Computed values

the aqueous cleavage of the Hf-O bond of Hf(OH)3-OHf(OH)3 (a cluster model of HfO2) by HF, 6 further explicit waters, etchant at 1 mol/L, a path on which the metal first binds the new group by PBE0-D3(BJ)/SMD//B3LYP-D4 (remark: this method missed its lab check; the metal has fewer neighbors than in many solids, so may react far more easily than its film; the metal may hold too few waters; ωB97M-V's barriers on metals are below measured ones; forms with a further bridge, which can be much lower, were left out) => Gibbs energy barrier at 25 °C (largest rise from the reactants or any minimum reached first) 55.4 kJ/mol, log10 of the Eyring rate per bond in s⁻¹ (25 °C, 1 mol/L of etchant) 3.1